First-principles data

## Bi2TeI [R-3m], electrons
HSE06 + spin-orbit coupling results
maximum PF/τ at 300 K: 1.2 ×10¹⁰ W/(m K² s)
maximum PF/τ at 600 K: 4.2 ×10¹⁰ W/(m K² s)
maximum PF/τ at 900 K: 8.4 ×10¹⁰ W/(m K² s)

## La2 Mg1 S5 Zn1 [Cmc21, orthorhombic], hole-type charge carriers
HSE06 + spin-orbit coupling results
maximum PF/τ at 900 K: 28 ×10¹⁰ W/(m K² s)